Formula & Symmetry & System & Theory & Reciprocal of the direction-averaged inverse hole effective mass [m_0] \\
\hline
Na3SbSeS3 & R3m, #160 & (0001) in-plane biaxial strain of -2.25%, no out-of-plane cell relaxation & PBE+D3 & 0.891 \\